First-principles data

PtSi deposition on the Si-terminated (011) face of PtSi (indexed with b < a < c) by thermal ALD with successive exposures to Pt(C5H7O2)2 and SiH2I2, doses: 10 Pa for 2 s then 100 Pa for 10 s, with 5 s purges, acac: acetylacetonate
functional: a mean-field microkinetic model on r2SCAN+rVV10//rev-vdW-DF2 (worse than guessing on published processes)
remark: this model missed its lab check; the model has no sink for the precursor's carbon, so any that stays limits growth; saturation is unsure, as dense layers rebuild the surface; no growth of PtSi, with solid SiO2 favoured; that may be false, as this functional puts deposition too far uphill
net growth per cycle of platinum at a deposition temperature of 100 °C: 0.00 atoms/nm²
net growth per cycle of silicon at a deposition temperature of 100 °C: 0.00 atoms/nm²
net growth per cycle of platinum at a deposition temperature of 200 °C: 0.00 atoms/nm²
net growth per cycle of silicon at a deposition temperature of 200 °C: 0.00 atoms/nm²
net growth per cycle of platinum at a deposition temperature of 300 °C: 0.00 atoms/nm²
net growth per cycle of silicon at a deposition temperature of 300 °C: 0.00 atoms/nm²